Calculated properties

Compound & Symmetry & Case & Theory & Remark & Result \\
\hline
Ca2MgCu2 & Immm & - & GGA-PBEsol & without LO-TO splitting & highest zone-center phonon 223 cm⁻¹ \\
NbMoCo3Al3 & Pmm2, orthorhombic & - & r²SCAN & - & lattice constant a 2.899 Å; lattice constant b 4.370 Å; lattice constant c 8.640 Å; density 6.776 g/cm³; mean distance to the nearest neighbour 2.509 Å \\
MoVTe4 & P-3m1 & -1% biaxial strain in the (0001) plane & rev-vdW-DF2 & - & density of states within about 0.4 eV of the Fermi level 0.419 states/eV per atom; spin polarisation near the Fermi level -8.21 %; largest spin moment on one atom 0.815 μB; energy relative to the unstrained cell 2.207 meV/atom; mean in-plane stress, positive in tension -1.333 GPa \\
TiFeAs & P-62m, hexagonal & - & r²SCAN & doubtful: a missing or small moment may come from starting with too little spin, or none & formation energy -0.6 eV per atom \\
PdSnTeSe3 & P21 & -2% uniaxial strain along [010] & r²SCAN & - & energy relative to the unstrained cell 2.243 meV/atom; uniaxial stress, positive in tension -1.384 GPa \\
Ba2TiGeO6 & P4/mmm, tetragonal & - & LDA & - & calculated smallest direct gap 2.587 eV \\
Ge3Si7 & Cm, monoclinic & - & r²SCAN & doubtful & electron effective mass 0.26 electron masses \\
PbGeAs2 & I-42d, tetragonal & - & r²SCAN & - & volume 27 Å³ per atom \\
Pb2ZnS2Se & Cmc21, orthorhombic & -1.5% (001) biaxial strain & GLLB-SC & - & calculated band gap 2.0 eV \\
SrPbO3 & Imma, orthorhombic & - & BLYP & doubtful & hole mass (harmonic mean over directions) 0.807 m_e \\
CuFeCl3Br & P1, triclinic & - & r2SCANh & - & largest spin moment on one atom 3.894 μB \\
Cr7Sn & I4/mmm, tetragonal & - & r²SCAN & doubtful & formation energy 0.1 eV per atom \\
Au2ZnGa3 & Pn-3m, cubic & - & HSE12s & - & bulk modulus 88 GPa \\
V2Pt2S6TeSe & P1, triclinic & magnetic moments reversed on every other (001) plane & r2SCAN+D3(BJ) & - & volume 20 Å³ per atom \\
OsN3O3Br & P63mc, hexagonal & - & r2SCAN+D3(BJ) & doubtful: two programs disagree under rVV10 & hole mass (harmonic mean over directions) 2.899 m_e \\
Ge4Si5C3 & Cm, monoclinic & at a pressure of 4 GPa & OFR2 & doubtful: this method may have relaxed the cell to another structure than the given one & volume 17 Å³ per atom \\